Computed values

DFT-r2SCAN run on ilmenite-type cadmium metastannate finished: energy of formation = -1.6 eV per atom
DFT-r2SCAN run on NbCuB [P-62m] finished: energy of formation = -0.3 eV per atom
DFT-r2SCAN run on Ag₂CoSe₄Sn [I4̄] (remark: not the ground state) finished: energy of formation = -0.3 eV per atom
DFT-PBEsol run on AuNi2Zn [I-4m2] finished: energy of formation = -0.1 eV per atom
r2SCAN+D3(BJ) run on NbS₆Ta₂ [Cm] finished: energy of formation = -1.3 eV per atom
SevenNet-l3i5 (machine-learned potential) run on FePt₈Ru₃ [C2/m] (remark: not the ground state) finished: energy of formation = 0.0 eV per atom
optB88-vdW run on AuCsTe₂Zn [Cmme] finished: energy of formation = -0.7 eV per atom
WC run on γ-lithium metaborate finished: energy of formation = -2.4 eV per atom [observed: LiBO2 (P21/c): formation enthalpy -246 kcal/mol (polycrystal, 298 K, solution calorimetry)]
OFR2 run on Ir₂Y₂Zn [Immm] (remark: doubtful: it includes the strain energy of another functional's geometry) finished: energy of formation = -0.8 eV per atom
DFT-HSE06 run on Nb5Cu [Cmmm] finished: energy of formation = 0.1 eV per atom
AM05 run on TaGe2 [Fddd] (remark: doubtful: it includes the strain energy of another functional's geometry) finished: energy of formation = -0.3 eV per atom
rSCAN run on Br₄HgPb₂ [C2/m] (remark: doubtful: it includes the strain energy of another functional's geometry) finished: energy of formation = -1.0 eV per atom
DFT-r2SCAN run on C₃MoTaW [P6̄] finished: energy of formation = -0.2 eV per atom
DFT-PBEsol run on AlCa₂O₄ [I4/mmm] finished: energy of formation = -2.8 eV per atom
RPA@r2SCAN run on La3FeSn [P4mm] finished: energy of formation = -0.2 eV per atom
r2SCAN+D3(BJ)-ATM run on CdIn₂O₆Zn₂ [R3m] finished: energy of formation = -1.6 eV per atom
DFT-r2SCAN run on perovskite YGaO3 [Pnma] finished: energy of formation = -3.0 eV per atom
DFT-HSE06 run on CaHfIrAl [F-43m] finished: energy of formation = -0.5 eV per atom
r2SCAN+rVV10 run on Br₂Cl₄Li₂Re [P1̄] (remark: not the ground state) finished: energy of formation = -1.4 eV per atom
DFT-HSE06 run on MgHf3N4 [Pm-3m] (remark: doubtful: it includes the strain energy of another functional's geometry) finished: energy of formation = -1.8 eV per atom
BEEF-vdW run on ReSiTa [P6̄2m] finished: energy of formation = -0.5 eV per atom
DFT-PBEsol run on InGa5P6 [R3] finished: energy of formation = -0.4 eV per atom
PET-OMat-S+D3(BJ) (machine-learned potential) run on In₂Mg₂S₂Se₃ [P3̄m1] finished: energy of formation = -0.9 eV per atom
PET-MAD-S 1.6 (machine-learned potential) run on ClI₅In₂KSc [P1] finished: energy of formation = -1.3 eV per atom